adsorbate-free RuO2(110), ordered monolayer of the amine C12H27N (R-NH2 → RNH2*, R = dodecyl) | optB88-vdW on rev-vdW-DF2 geometries (remark: not checked against measurements; r2SCAN+rVV10's magnetism here may be an artefact; a small difference, which magnifies errors; at one density or more, not every molecule is bonded to the surface; at one density or more, without spin, though the layer may be magnetic) | reaction energy per additional molecule as coverage goes from 3.40 to 5.10 nm⁻² (negative if favourable) -1.6 eV
reaction Ni(CH2CHCH2)(Cp)* → Ni(CH2CHCH)(Cp)* + H* on Ni-terminated δ-Ni2Si(100) (axes b < a < c) precovered with 4.8 I per nm², 1.05 nm² cell | harmonic transition-state theory on RPBE//rev-vdW-DF2 (remark: the barrier may be too high, as the path starts above the reactants' lowest state; the layer rearranges into a higher form than its reference, and a lower one may exist; may be too fast, as any rise to the separated fragments isn't counted) | base-10 logarithm of the reaction probability per incident gas molecule at 300 °C, if not blocked by the layer -27.6
intermediate in the aqueous cleavage of the Ge-Ge bond of Ge(GeH3)(OH)2-GeH3 (a cluster model of germanium) by water, 2 further explicit waters, in pure water, direct path with no adduct; at this point: with the bond broken and a new group on the center | ωB97M-V/SMD//B3LYP-D4 | intrinsic atomic orbital (IAO) charge on the Ge center 1.35 e | q_IAO(leaving Ge) -0.34 e
the reaction Si3H8* → SiH3SiHSiH3* + H* on Si-terminated TaSi2(10-12) precovered with 11.8 Si per nm², 1.53 nm² cell | r2SCAN+rVV10//rev-vdW-DF2 (remark: the same calculation in rev-vdW-DF2 missed its lab check on clean surfaces' barriers; it binds differently on the clean surface) | transition-state energy relative to that on the clean surface, both referenced to the gas phase 0.76 eV
perovskite SrZrO3 with 2 La for Sr and 1 Sr vacancy in 8 formula units, lowest arrangement found, stress-free, space group Pm, pseudocubic axes a ≤ b ≤ c, single domain at 0 K and fixed strain | r2SCAN+rVV10 with PBEsol's Born charges and ε∞ (remark: not checked against measurements; the cell is polar, so this may be a frozen ferroelectric's response) | effective dielectric constant along the a axis over a ±1 MV/cm field range 35.3 | induced polarization along the a axis at 1 MV/cm for the stiffer field polarity 3.01 μC cm⁻² | energy stored per unit volume at 1 MV/cm along a, in the less easily polarised sense 1.50 J/cm³ | ΔP_a at E = 1 MV/cm (softer polarity) 3.07 μC cm⁻² | stored energy density ∫E dP from 0 to 1 MV/cm along a, in the softer sense 1.52 J/cm³
rhombohedral LaAlO3 (space group R-3c), F on O's site next to N on O's site, charge 0 | DFT (r2SCAN) (remark: such values missed their lab check, which had only other elements) | initial-state La 3d core-level binding energy shift relative to the pristine crystal for an atom 3.5 Å from the defect center (higher value of 2 inequivalent site types at that distance) -0.15 eV | La 3d E_B(defective) − E_B(pristine) in the initial-state picture for an atom 3.6 Å from the defect centre 0.02 eV
gaseous NbCl5(thf), name: pentachloro(tetrahydrofuran)niobium | ωB97M-V//ωB97X-D3(BJ) | ΔE_relax (cation, neutral geometry → cation geometry) -1.04 eV | anion relaxation energy (E_relaxed − E_neutral geometry) -0.38 eV
interstitial H in amorphous In-Ga-Zn oxide (In:Ga:Zn = 1:1:2), 162-atom sample no. 1, Fermi level at the conduction band minimum, against ½H2 | HSE06 (relaxed in HSE06) (remark: a learned potential made the glass; the activation energy is too high, to judge by measurements) | E_form,min + E_mig (long-range), charge +1 0.30 eV
reaction Al(CH3)I* → AlI* + CH3* on Al-terminated D0₂₃-ZrAl3(110) | rev-vdW-DF2 (remark: this method missed its lab check) | activation energy (E_a) relative to the adsorbed reactant state 0.40 eV
polar Pca2₁ Hf0.5Zr0.5O2 containing Sr on 6.25% of cation sites together with compensating O-site vacancies on 3.12% of O sites, clamped to the polar phase's (001) plane at +2% biaxial strain, in its own lowest orientation, one quasi-random Hf15Zr15Sr2O62 cell | HSE06 on r2SCAN+rVV10 geometries (remark: not checked against measurements) | calculated E_g (counting any defect levels) 5.12 eV
V_Al near the Al2O3/Al0.25Ga0.75N(0001) interface, 4.1 Å into the Al0.25Ga0.75N from interface 2, the N face, (000-1), of Al0.25Ga0.75N against Al2O3, at a site bonded to 4 N | hybrid DFT (HSE06) (remark: one site in one model) | net magnetic moment (spin only) in charge state 0 3 μ_B | minimum N–N distance across the vacancy (q = 0) 3.43 Å | largest local magnetic moment by Hirshfeld analysis, on N, charge state 0 0.72 μ_B
SiH3Cl adsorbed on Si-terminated IrSi(011) (axes b < a < c) precovered with 8.9 Cl per nm², 1.57 nm² cell | rev-vdW-DF2 (remark: this method missed its lab check on clean surfaces; an adsorbed state may be short-lived) | adsorption energy relative to that on the clean surface (positive = destabilized) 0.13 eV
Mo2C (space group Pbcn), interstitial Cl, most stable site, Cl next to 6 Mo and 3 C, host C displaced off the lattice sites | DFT (r2SCAN) (remark: rough, from a coarse k-mesh) | Ω_rel 15.8 Å^3
amorphous HfO2 with a surface OH density of 6.7 nm⁻², F atom (bonded to Ta, and to Hf of the surface; F-Ta 2.11 Å, F-surface Hf 2.18 Å) of intact adsorbed TaF5, coverage 0.84 per nm² | HSE06 ΔSCF on r2SCAN+rVV10 geometries (remark: its lab check passed, but had no case like this; one small patch, and a learned potential made the glass) | F 1s binding energy (referenced to the vacuum level of the adsorbate-free surface, calibrated to one measured line) 689.74 eV
orthorhombic Hf0.5Zr0.5O2(100) on amorphous SiO2, Hf atom (bonded to 6 O at 2.08 to 2.19 Å; 2.2 Å from the defect's centre; 3.5 Å into the orthorhombic Hf0.5Zr0.5O2 from the interface) at an O vacancy (charge +1; spin moment 1 μB; 4.5 Å into the orthorhombic Hf0.5Zr0.5O2 from the interface) in a stack | PBEsol ΔSCF on HSE06 geometries (remark: atoms' shifts narrowly missed their lab check; one small model of the interface; the alloy is an ordered stand-in; the frozen core made Hf's shifts 21% too large in test molecules) | initial-state contribution to the Hf 4f core-level shift, referenced to the mean line in defect-free orthorhombic Hf0.5Zr0.5O2 0.37 eV
amorphous In-Ga-O with In:Ga = 2:1, O atom (bonded to 2 In and 1 Ga; 2.63 Å from the defect) at an O vacancy holding one H (charge +1; as H on metal; the missing O was bonded to 4 In; nearest metals In at 2.0 Å, In at 2.3 Å, In at 2.4 Å, In at 2.5 Å and In at 3.3 Å) | DFT (r2SCAN) (remark: not checked against measurements; a learned potential made the glass; includes a lasting rearrangement of the glass; without the cell's charged background, about 0.2 eV higher per unit of positive charge; with the core hole its sign may differ) | O 1s XPS binding energy shift (initial-state approximation) referenced to the mean of all O sites in the defect-free film -0.38 eV | initial-state oxygen 1s core-electron binding energy minus that of the same atom without the defect 0.03 eV
amorphous Ga-Zn oxide (Ga:Zn = 1:1), O atom (bonded to 2 Ga and 1 Zn; 3.81 Å from the defect) at interstitial H (charge +1; as a hydroxyl; nearest metals Zn at 2.4 Å, Zn at 2.5 Å, Zn at 2.5 Å, Ga at 3.0 Å and Zn at 3.0 Å) | HSE06 on r2SCAN geometries (remark: such values missed their lab check; a learned potential made the glass) | C_Q (e²qQ/h) of ¹⁷O 5.20 MHz
excess bromine atom in a-WSi2, mean over cells, no tunneling | RPBE + harmonic transition-state theory on rescaled r2SCAN geometries and vibrations (remark: not checked against measurements; a site's energy may be too low, if the glass itself settled; a most stable site has a host atom moved to another place, and a lower one may have been missed; mostly host atoms move at a saddle, so the prefactor is poor; leaves out a cell with no converged saddle; for H in metallic glasses such barriers are mostly above the measured ones; a learned potential made the glass; may be off by several orders of magnitude) | log₁₀(D/m² s⁻¹) at 25 °C -68.4 | log₁₀(D/m² s⁻¹) at 100 °C -56.1 | log₁₀(D/m² s⁻¹) at 400 °C -34.2
SiH2I2 adsorption on fluorinated rutile-phase TiO2(110) (5.2 F_t and 5.2 F_br per nm²), coverage 0.87 per nm², intact | HSE06-D3//r2SCAN+rVV10 (remark: not checked against measurements; the gap nearly closes, so it's sensitive to the cell and method; depends on the slab's thickness; the surface is metastable, as it has a lower form; at best metastable, as a reacted form is lower in r2SCAN+rVV10) | E_slab+ads − E_slab − E_ads,free -0.67 eV
adsorbate-free GaN(10-10), ordered monolayer of the phosphonic acid C10H6F17O3P (R-PO(OH)2 → RPO3H* + H*, R = 1H,1H,2H,2H-perfluorodecyl, H* on a surface anion), 2.03 molecules per nm², 1 per cell | rev-vdW-DF2 (remark: not checked against measurements; protons moved, so the layer isn't quite the equation's product) | SAM formation energy per molecule vs the unfunctionalized surface and gas-phase precursor (negative if exothermic) -5.80 eV | grafting energy per unit area from the vapour onto the ungrafted surface (negative = favourable) -11.8 eV/nm²
Ta2N (space group P-31m), zinc diffusion by exchange with a vacancy, on Ta's site, paired with a vacancy of Ta, rich limits set by the pure elements or spontaneous vacancies, ignoring other compounds | optB86b-vdW on r2SCAN geometries (remark: the same calculation in r2SCAN missed its lab check; diffusion in real samples may be far faster) | diffusion activation energy at the equilibrium vacancy concentration under Ta-rich conditions 5.97 eV | diffusion activation energy at the equilibrium vacancy concentration under N-rich conditions 4.42 eV
the aqueous cleavage of the Si-O bond of Si(OH)2F-OSi(OH)3 (a cluster model of SiO2) by water, 2 further explicit waters, in pure water, associative path | ωB97M-V/SMD//B3LYP-D4 (remark: this method missed its lab check) | ΔE_elec of the reactant complex vs. separated reactants -65.7 kJ/mol | electronic energy of the first transition state (Si-O bond formation) relative to the separated reactants -39.0 kJ/mol | first-intermediate (adduct) electronic energy relative to the free reactants -43.4 kJ/mol | relative electronic energy of TS2 (H transfer, separated reactants as zero) -11.2 kJ/mol | ΔE_elec of INT2 (adduct) vs. separated reactants -18.1 kJ/mol | electronic energy of TS3 (H transfer) relative to the separated reactants -10.4 kJ/mol
CH3C* decomposition to CH3* + C* on Mo/Si-terminated MoSi2 (110) of the tetragonal polymorph | harmonic transition-state theory on optB88-vdW//rev-vdW-DF2 (remark: the same calculation in rev-vdW-DF2 missed its lab check on barriers) | log10 k_fwd (s⁻¹) at 200 °C -6.2 | log10 k_fwd (s⁻¹) at 300 °C -2.9 | log10 k_fwd (s⁻¹) at 400 °C -0.5 | log10 of the reverse rate coefficient in s⁻¹ per surface site at 300 °C, for unit coverages of the reacting species 4.9
amorphous In-Zn-O with In:Zn = 1:3, O atom (bonded to 1 In and 2 Zn; to 1 In and 3 Zn without the defect; 3.51 Å from the defect) at an O vacancy (charge 0; the missing O was bonded to 4 Zn; nearest metals Zn at 1.2 Å, Zn at 1.5 Å, Zn at 2.6 Å, Zn at 3.0 Å and Zn at 3.0 Å) | LAK on r2SCAN geometries (remark: such values missed their lab check; a learned potential made the glass; it may ionize in a larger cell; includes a lasting rearrangement of the glass; the sign means little, as η is near 1) | C_Q (e²qQ/h) of ¹⁷O 3.49 MHz
Y,F-codoped polar orthorhombic Hf0.5Zr0.5O2 (Pca2₁) with Y on 12.5% of cation sites and F on 6.25% of anion sites, stress-free, one quasi-random Hf14Zr14Y4O60F4 cell, uniform polarization reversal with the polar and spacer layers swapping roles | HSE06 on r2SCAN+rVV10 geometries (remark: not checked against measurements) | polarisation switching barrier 71.8 meV per formula unit
Si vacancy near the interface of a Hf0.5Zr0.5O2/SiO2 stack on Si(001), 1.7 Å into the Si from interface 1, the upper (001) face of Si against SiO2, at a site bonded to 4 Si | hybrid DFT (HSE06) (remark: one site in one model; this method missed its lab check) | Fermi-contact term A_iso for Si-29, atom of highest spin density, q = -1 -443.8 MHz
m-ZrO2, Al_Zr–Ta_Zr, charge 0, atom: O with 1 Al at 2.02 Å, 1 Ta at 2.05 Å and 1 Zr at 2.15 Å, 2.0 Å from the defect | PBEsol ΔSCF on r2SCAN geometries (remark: such values missed their lab check) | oxygen 1s core-electron binding energy minus its value at the same site in the defect-free lattice 0.06 eV | O 1s XPS chemical shift vs. the mean of all oxygen sites in the defect-free crystal -0.17 eV
α-cristobalite SiO2(101) with 4.9 single silanols per nm², C atom (in C4H11N2Sb; bonded to 3 H and N; C-N 1.45 Å) of the adsorbed product of the step O-Sb(NMe2)2* + H → O-Sb(NMe2)(NMeCH2)* + H2 (earlier: Sb(NMe2)3 binds at O-H and loses NMe2 as HNMe2), coverage 0.61 per nm² | r2SCAN ΔSCF on r2SCAN+rVV10 geometries (remark: not checked against measurements; the product may have lower forms) | initial-state part of the C 1s shift (relative to C bonded to 3 H and N in gaseous Sb(NMe2)3) 1.34 eV
a 6-atom Au cluster on monolayer MoTe2, lowest form found, unreacted with the surface | r2SCAN+rVV10 (remark: this method missed its lab check; the flat form isn't level) | average adatom–adatom binding energy per atom of the cluster, isolated-adatom reference (positive = attractive) 1.20 eV | ΔE per atom relative to bulk metal 1.23 eV | average energy per atom needed to remove all atoms of the cluster from the surface to vacuum as free atoms 2.59 eV | fragmentation energy, N → 4 + 2 atoms, both fragments adsorbed 1.86 eV | fragmentation energy, N → 3 + 3 atoms, both fragments adsorbed 2.47 eV
polar Pca2₁ ZrO2 containing Be on 3.12% of cation sites together with compensating O-site vacancies on 1.56% of O sites, (001) film at 0% biaxial strain, one quasi-random Zr31BeO63 cell, uniform polarization reversal with the polar and spacer layers swapping roles | HSE06 on r2SCAN+rVV10 geometries | calculated E_g (at the transition state) 5.57 eV
gaseous Co(CO)3, name: tricarbonylcobalt | G0W0@ωB97X-D3(BJ)//ωB97X-D3(BJ) (remark: not checked against measurements) | ionization energy of occupied level 13, counted from the highest, degenerate levels grouped 34.9 eV
reaction H2* → 2 H* on Al-terminated Al3Ta(110) precovered with 3.6 N(CH3)2 per nm², 1.4 nm² cell | rev-vdW-DF2 (remark: the saddle is mainly another motion than the bond's breaking) | r‡(H–H), breaking bond 0.78 Å | magnitude of the TS imaginary frequency with the slab atoms held fixed 584 1/cm | net Bader charge on the adsorbate in the activated complex -0.12 e | zero-point energy contribution to the forward activation barrier 0.03 eV